Simulation summary

Compound, Case, Functional, Remark, "Impurity segregation energy from substitutional solution in bulk iridium, energetically most favourable site (negative if bound) [eV]"
Al segregated at the Σ3 (111)[11̄0] symmetric tilt grain boundary in fcc Ir, one solute atom per 0.77 nm², r2SCAN, this method missed its lab check, -0.15